Formula  Symmetry  System  Method  DOS near E_F (about ±0.2 eV) [states/eV per atom]  E_strain [meV atom⁻¹]  Mean biaxial stress (tension positive) [GPa]
MoP2  Cmc21  +1% biaxial strain in the (100) plane  HSE06  0.108  3.815  4.318